Simulation summary

Crystal, Space group, Case, Method, Remark, Result
Na2As2SnS6, "P-3, no. 147", -, PBEsol, -, hole mass (harmonic mean over directions) 1.009 m_e; shear modulus (Hill average) 17.25 GPa; Young's modulus (Hill average) 44.20 GPa; elastic constant C11 76.98 GPa; elastic constant C12 30.56 GPa
TiCr6Sn6, "Cmmm, no. 65", -, PBE, -, magnetic moment 0.00 μB/atom
ScGa3O6, "R3, no. 146", -, SevenNet-l3i5 (machine-learned potential), -, shear modulus (Hill average) 73.39 GPa; Young's modulus (Hill average) 194.2 GPa; elastic constant C11 315.1 GPa; elastic constant C12 156.7 GPa; elastic constant C13 110.3 GPa; elastic constant C33 272.4 GPa
Li2TaNbO6, "R-3, no. 148", -, PBE, -, calculated band gap 2.92 eV
WMoPt3Al7, P312, -1.5% biaxial strain in the (11-20) plane, PBE, -, "density of states within about 0.4 eV of the Fermi level 0.439 states/eV per atom; energy relative to the unstrained cell 5.800 meV/atom; mean in-plane stress, positive in tension -4.043 GPa"
Ga2PAs, "Ima2, no. 46", -, PBEsol, -, energy relative to the P-4m2 order 0.860 meV/atom
ZrSi3C4, "Pm, no. 6", at 3 gigapascals, PET-OMat-S (machine-learned potential), -, volume 12.7 Å³/atom
W3Mo2, C2/m, "+2% biaxial strain in the (010) plane, other dimensions held", PBE, doubtful, energy relative to the unstrained cell 24.15 meV/atom